Simulation summary

In₃Ga₃N₅As [P3m1, trigonal], substitutional C on the N site (site 2 of 5), substituted fraction x = 1/20 | DFT (r2SCAN) | lattice parameter a: 3.478 Å | lattice constant c: 17.37 Å | average bond length at the dopant site (4 nearest neighbors): 2.125 Å | volume change per atom: -0.105 %
ordered Mg₀.₄Cd₀.₄Hg₀.₂S [P1, triclinic] | DFT (r2SCAN) | lattice parameter a: 4.110 Å | lattice constant b: 5.778 Å | lattice constant c: 10.85 Å
Mg₃Cu₂Zn₂P₄ [P3̄m1, trigonal] | DFT (r2SCAN) | lattice parameter a: 3.911 Å | lattice constant c: 13.51 Å
Al₂BiSbO₈ [Cmmm, orthorhombic], substitutional Si on the Al site, substituted fraction x = 1/4 | DFT (r2SCAN) | lattice parameter a: 6.427 Å | lattice constant b: 6.425 Å | lattice constant c: 6.225 Å | average bond length at the dopant site (6 nearest neighbors): 1.833 Å | volume change per atom: 0.428 %
Fe₇Co [I4/mmm, tetragonal] | DFT (r2SCAN) | lattice parameter a: 4.029 Å | lattice constant c: 11.42 Å | mass density: 8.060 g cm⁻³ | nearest-neighbor distance averaged over all atoms: 2.459 Å | minimum interatomic distance: 2.456 Å
Co₃NiCu₂ [P6̄m2, hexagonal] | DFT (r2SCAN) | lattice parameter a: 2.475 Å | lattice constant c: 12.34 Å | mass density: 9.200 g cm⁻³ | nearest-neighbor distance averaged over all atoms: 2.466 Å | minimum interatomic distance: 2.458 Å
NaAlP2Se6 [C2] | HSE06+D3 | lattice parameter a: 6.405 Å | lattice constant b: 11.10 Å | lattice constant c: 7.217 Å | mass density: 3.948 g cm⁻³ | nearest-neighbor distance averaged over all atoms: 2.310 Å | lattice parameter β (conventional cell): 106.2 degrees
ScSbTe [I4/mmm, tetragonal] | DFT (r2SCAN) | lattice parameter a: 4.150 Å | lattice constant c: 17.95 Å | mass density: 6.324 g cm⁻³ | nearest-neighbor distance averaged over all atoms: 3.006 Å | minimum interatomic distance: 2.934 Å
BaAg2Bi2 [P-1], In substituting for Ag (6-fold site), 1 in 12 | DFT (r2SCAN) | lattice parameter a: 4.940 Å | lattice constant b: 4.984 Å | lattice constant c: 12.08 Å | average bond length at the dopant site (6 nearest neighbors): 3.079 Å | volume change per atom: 1.068 %
Ba₂Pd₃In [R3̄m, rhombohedral] | DFT (r2SCAN) | lattice parameter a: 6.092 Å | lattice constant c: 13.27 Å
Hf₂MnPd₉ [P4/mmm, tetragonal], substitutional Nb on the Hf site, substituted fraction x = 1/4 | DFT (r2SCAN) | lattice parameter a: 3.958 Å | lattice constant c: 11.81 Å | average bond length at the dopant site (12 nearest neighbors): 2.777 Å | volume change per atom: -0.546 %
α-silicon nitride [P31c, trigonal], substitutional Zn on the Si site (site 1 of 2), substituted fraction x = 1/12 | DFT (r2SCAN) | lattice parameter a: 7.827 Å | lattice constant c: 5.662 Å | average bond length at the dopant site (4 nearest neighbors): 1.922 Å | volume change per atom: 2.625 %
ordered Cd₀.₈Zn₀.₂Se₀.₄Te₀.₆ [C2, monoclinic], substitutional I on the Te site (site 3 of 3), substituted fraction x = 1/9 | DFT (r2SCAN) | lattice parameter a: 6.341 Å | lattice constant b: 31.79 Å | lattice constant c: 4.462 Å | average bond length at the dopant site (4 nearest neighbors): 2.995 Å | volume change per atom: 2.099 %
Pt3Ag2 [C2/m] | DFT (PBEsol) | lattice parameter a: 4.785 Å | lattice constant b: 2.762 Å | lattice constant c: 11.82 Å | mass density: 17.19 g cm⁻³ | nearest-neighbor distance averaged over all atoms: 2.762 Å | average bond length from Ag to its 12 closest atoms: 2.800 Å
Al6P5Sb [P3m1], Zn substituting for Al (site 5 of 6), 5.56% Zn | DFT (r2SCAN) | lattice parameter a: 3.924 Å | lattice constant c: 19.55 Å | average bond length at the dopant site (4 nearest neighbors): 2.391 Å | volume change per atom: -0.457 %
FrCdP [P4/nmm, tetragonal] | hybrid DFT (HSE06) | lattice parameter a: 4.552 Å | nearest-neighbor distance averaged over all atoms: 3.024 Å | minimum interatomic distance: 2.734 Å
ZrV₂B₂ [I4/mmm, tetragonal], substitutional Ta on the vanadium site, substituted fraction x = 1/10 | DFT (r2SCAN) | lattice parameter a: 3.442 Å | lattice constant c: 10.02 Å | average bond length at the dopant site (8 nearest neighbors): 2.454 Å | volume change per atom: 1.998 %
CaSb₂S₄ [P1, triclinic] | DFT (PBEsol) | lattice parameter a: 7.443 Å | lattice constant b: 7.461 Å | lattice constant c: 7.596 Å
Pt₄AuSn [P2₁/m, monoclinic] | DFT (r2SCAN) | lattice parameter a: 4.850 Å | lattice constant b: 5.814 Å | lattice constant c: 6.970 Å | mass density: 18.55 g cm⁻³ | nearest-neighbor distance averaged over all atoms: 2.787 Å | lattice parameter β (conventional cell): 92.94 degrees
Ba₂Au₃Si [Pmm2, orthorhombic] | DFT (r2SCAN) | lattice parameter a: 4.550 Å | lattice constant b: 4.591 Å | lattice constant c: 8.005 Å
ordered In₀.₅Ga₀.₅P₀.₃₇₅As₀.₆₂₅ [Pm, monoclinic] | DFT (r2SCAN) | lattice parameter a: 9.751 Å | lattice constant b: 4.080 Å | lattice constant c: 9.845 Å
chalcopyrite silver indium telluride, substitutional Sc on the In site, substituted fraction x = 1/8 | DFT (r2SCAN) | lattice parameter a: 6.520 Å | lattice constant c: 12.83 Å | average bond length at the dopant site (4 nearest neighbors): 2.800 Å | volume change per atom: -0.036 %
Mo₄Cr₃ [I4/mmm, tetragonal] | DFT (r2SCAN) | lattice parameter a: 3.032 Å | lattice constant c: 21.17 Å
Si₅CGe₄ [I4̄, tetragonal] | DFT (r2SCAN) | lattice parameter a: 8.345 Å | lattice constant c: 5.303 Å